Within rev-vdW-DF2//r2SCAN+rVV10, the reaction [C4H9O3P]H* + MoOCl4 → [C4H9O3P]MoOCl3* + HCl at a full inhibitor layer of butylphosphonic acid (bound by BuPO3H2 + OH* → PC4H10O3* + H2O; 3.4 per nm²), less one molecule per cell, on non-crystalline SiO2 with 4.1 surface OH groups per square nanometer (1.45 nm² cell) (remark: not checked against measurements; from a constrained structure, not a true saddle; one patch of a glass that a learned potential made; the products lie above the transition state; the slab has a lower form) is found to have a saddle-point energy relative to the isolated reactants of 0.03 eV.
The reaction [C5H14NSi]* + HfCp(OMe)3 → OMe* + [C5H14NSi]Hf(C5H5)(OMe)2* (HfCp(OMe)3 = (cyclopentadienyl)trimethoxohafnium) at a full inhibitor layer of (dimethylamino)trimethylsilane (bound by SiMe3(NMe2) → SiC5H14N* + ½ H2; 2.0 per nm²) on clean W(110) surface (1.48 nm² cell) was studied in r2SCAN+rVV10 (remark: not checked against measurements), where its saddle-point energy relative to the isolated reactants equals 1.69 eV, its ΔE‡ (from the adsorbed state) equals 2.39 eV and its reaction energy with the products still adsorbed, referenced to the separated reactants equals 0.66 eV.